DFT results

When the (010) Cs₁₂FeIr₃F₂₈ surface (Immm) is calculated with r2SCAN, the surface formation energy is 0.21 J/m2.
When RbEr₂Cu₃Se₅ (Cmcm) is calculated with r2SCAN+rVV10 (remark: 4f moments left out), the net spin moment is 0.00 μB per atom.
When TiPd2Cu (I4/mmm) is calculated with r2SCAN, the shear modulus G is 76 GPa and the Young's modulus of elasticity is 201 GPa.
When Dy₂RuSi₂ (C2/m) is calculated with r2SCAN (remark: 4f moments left out; the magnetic order is undecided), the net spin moment is 0.04 μB per atom.